DFT results

According to DD-r2SCAN, a defect pair of an interstitial F atom and Si at the Ga position in InGaZnO4 (P2/m) (ordered-cation model, N↑ − N↓ equivalent to 1 μB at q = +1 and 0 μB at q = 0, q = 0 not in its lowest-energy configuration but a metastable one) (remark: the same atoms are lower as another defect; such values missed their lab check) has a relaxation energy (charge +1, from the geometry of charge 0) of 1.35 eV and a relaxation energy (charge 0, from the geometry of charge +1) of 2.02 eV.
At the optB88-vdW on rev-vdW-DF2 geometries level, an ordered monolayer of the sulfonic acid C12H26O3S (R-SO3H → RSO3* + H*, R = dodecyl, H* on a surface anion) on pristine RuO2(110) (packing density 2.55 molecules/nm², 1 per supercell) (remark: not checked against measurements; r2SCAN+rVV10's magnetism here may be an artefact; noisy by about 0.05 eV) shows a work function of the uncoated surface of 5.75 eV.
According to r2SCAN meta-GGA, an O atom (bonded to 3 In and 1 Ga; 2.56 Å from the defect) at an O vacancy holding two H (charge +2; as one H on metal and a hydroxyl; the missing O was bonded to 4 In; nearest metals In at 2.1 Å, In at 2.2 Å, In at 2.5 Å, In at 2.6 Å and Ga at 3.6 Å) in amorphous ternary oxide containing indium and gallium in a mole ratio of 2 to 1 (remark: such values missed their lab check; a learned potential made the glass; the sign means little, as η is near 1) has a quadrupole coupling C_Q of ¹⁷O of 1.93 MHz and a field-gradient asymmetry η of 0.94.
At the r2SCAN meta-GGA level, Gd at the Pb position in Pb2ZrTiO6 (R3m) (Wyckoff 3a site, 9-fold coordinated by O, mean neighbour distance 2.77 Å) (remark: this charge state isn't settled) shows a distance from the Gd atom to its nearest neighbour, O (charge 0) of 2.32 Å and a displacement of the Gd atom from the lattice site (charge 0) of 0.07 Å.
According to HSE06 hybrid DFT, a defect pair of a vacant Ge site and As at the Ge position in rutile GeO2 (charge -2, spin 1/2, about C1 symmetry, nucleus: O with 2 Ge at 1.77 Å, 2.78 Å from the atom with the most spin) (remark: the sign means little, as η is near 1) has a quadrupole coupling eQVzz/h of ¹⁷O of -7.01 MHz and a field-gradient asymmetry η of 0.90.
According to r2SCAN+rVV10, a gain peak (mostly the antisymmetric deformation of CH3 bonded to Si) in the infrared difference spectrum (after less before, reacting groups only, field normal to the surface, 20 cm-1 line width) of the step SiMe3(NMe2) → SiMe3* + NMe2* on bare (0001) facet of β-phase Si3N4 (A_cell = 1.5 nm²) (remark: not checked against measurements; the product may have lower forms) has an infrared intensity gained (per cell, as that of one line of the same height) of 3.7 km/mol.
According to RPBE on r2SCAN geometries, Be diffusion via vacancies in TiN (Fm-3m) (occupying the N lattice site, associated with a missing N atom) (remark: not checked against measurements) has a solute-vacancy binding energy (positive if they attract) of 0.05 eV.
According to r2SCAN on HSE06 geometries, Ag at the Si position in 3C-SiC (3C polytype, charge -2, spin 1/2, about C3v symmetry, nucleus: Si with 4 C at 1.82 to 1.90 Å, 4.97 Å from the atom with the most spin, mean of 3 alike) (remark: the isotropic part lacks core polarization) has an isotropic ²⁹Si hyperfine coupling a of -3.26 MHz and an axial ²⁹Si hyperfine coupling b (A∥ = a + 2b) of -0.85 MHz.
At the rev-vdW-DF2 level, the TS for F penetration into the Si/Ti-terminated TiSi(210) surface (axes b < c < a, the most weakly bound atom of an adsorbed layer of 5.1 F atoms/nm² (5 per cell), with the others left on the surface, between its most stable site up to 2.15 Å deep and that 2.15 to 4.3 Å deep) shows a vibrational frequency of F in the fixed host (lower of two modes across the path) of 259 cm⁻¹ and a vibrational frequency of F in the fixed host (higher of two modes across the path) of 417 cm⁻¹.
According to r2SCAN+rVV10, the removal of one surface atom as CoO(g) on initially bare Si-Co-Si-trilayer-terminated CoSi2(111) after adsorption of 3.6 O per nm² (A = 1.10 nm² per surface cell) (remark: not checked against measurements; a rebuilt layer, which a real surface needn't reach; an upper bound) has a removal energy (at the easiest site found, with any ligands taken from the surface) of 8.38 eV.
According to PBEsol on HSE06 geometries, an interstitial Ru atom in alpha-Al2O3 (R-3c) (charge +3, spin 1/2, about C1 symmetry, nucleus: O with 4 Al at 1.88 to 2.17 Å and 1 Ru at 2.05 Å, 2.05 Å from the atom with the most spin) has an isotropic ¹⁷O hyperfine coupling a of -0.34 MHz, an axial ¹⁷O hyperfine coupling b (A∥ = a + 2b) of -5.39 MHz, a quadrupole coupling eQVzz/h of ¹⁷O of -2.99 MHz and a net spin on the atom (in its Voronoi cell) of 0.036 electrons.
At the r2SCAN+rVV10 level, the reaction Ga-O-H* + AlMe3 → Ga-O-AlMe2* + CH4 (next cycle's ligand exchange; following O-H* + GaMe3 → O-GaMe2* + CH4 and then O-GaMe2* + H2O → O-GaMe(OH)* + CH4 and then O-GaMe(OH)* + H2O → O-Ga(OH)2* + CH4; the grafted Ga is bonded to one O and one OH of the surface) on hydroxylated α-cristobalite SiO2(101) (single silanols, 4.9 OH/nm²) (lateral cell size 1.63 nm²) (remark: not checked against measurements; the starting surface has a lower form) shows an adsorption energy before reaction (negative if bound) of -1.50 eV, a reaction energy (from the separated reactants to the separated products) of -2.12 eV, a reaction energy (from the separated reactants to the separated products, at the best site found) of -2.31 eV, a reaction energy (from the separated reactants to the adsorbed products, before desorption) of -2.21 eV and a desorption energy of the gaseous product of 0.10 eV.
According to r2SCAN meta-GGA, a Zn atom (with a share of the trapped electrons; neighbours O at 1.91, 2.05 and 2.31 Å; nearest metal Zn at 2.34 Å; 4.9 Å from the defect) at interstitial H (charge -1; as a hydroxyl; nearest metals Zn at 2.4 Å, Zn at 2.4 Å, Zn at 2.4 Å, Zn at 2.7 Å and Ga at 2.9 Å) in amorphous ternary oxide containing gallium and zinc in a mole ratio of 1 to 2 (remark: such values missed their lab check; a learned potential made the glass; it may ionize in a larger cell; metals trap two of the electrons, and in HSE06 such forms are almost never as stable as charge +1; includes a lasting rearrangement of the glass; the sign means little, as η is near 1) has a quadrupole coupling C_Q of ⁶⁷Zn of -29.2 MHz and a field-gradient asymmetry η of 0.96.
At the HSE06 on r2SCAN geometries level, an O atom (bonded to 3 In; 3.65 Å from the defect) at an O vacancy with one H 2.6 Å away (charge -1; as H on metal; the missing O was bonded to 3 In; the metals nearest to the vacant site are In at 1.9 Å, In at 2.2 Å, In at 2.3 Å, In at 2.9 Å and Zn at 3.2 Å) in amorphous In-Ga-Zn oxide (In:Ga:Zn = 10:1:1) (remark: such values missed their lab check; a learned potential made the glass; it may ionize in a larger cell; metals trap two of the electrons, and in HSE06 such forms are almost never as stable as charge +1) shows a quadrupole coupling C_Q of ¹⁷O of 3.78 MHz.
At the HSE06 ΔSCF on r2SCAN geometries level, a defect pair of Zn at the Ga position and Ge at the Ga position in α-GaN (charge 0, atom: Ge with 4 N at 1.85 to 1.89 Å, part of the defect) (remark: such values missed their lab check) shows a core-level Ge 2p binding-energy shift (relative to Ge on Ga's site at charge +1) of -0.51 eV.
At the TASK on r2SCAN geometries level, In-substituted cubic ZnS (F-43m) ([In] = 4.0×10²⁰ cm⁻³, 1.56% of Zn sites) (periodic neutral impurities, r2SCAN lattice of the undoped host, spin-orbit coupling neglected) (remark: not checked against measurements) shows a magnetic moment per dopant of 1 μB, a magnetic moment on In of 0.21 μB and a magnetic moment on In's neighbors of 0.36 μB.